DFT results

Formula & Symmetry & Case & Theory & Silicon heat of solution [eV] & Enthalpy of solution of Si at saturation [eV] & ΔV per Si atom [Å3] \\
\hline
Ta3AlC2 & P6_3/mmc & dilute-limit Si incorporation & DFT (r2SCAN) & 0.12 & 0.52 & -2.8 \\
Al2Ti5N3 & R-3m & dilute-limit Si incorporation & DFT (r2SCAN) & -0.79 & 0.39 & -4.2 \\